Simulation summary

compound & theory & result \\
\hline
Σ19 (331)[1-10] symmetric tilt grain boundary in bcc Nb & r²SCAN & closest Nb-Nb approach 2.52 Å \\
tetragonal Nb$_4$N$_3$ & rev-vdW-DF2 & nearest-neighbour Nb-Nb distance 3.047 Å; nearest-neighbour N-N distance 3.077 Å; minimum N-Nb distance 2.157 Å \\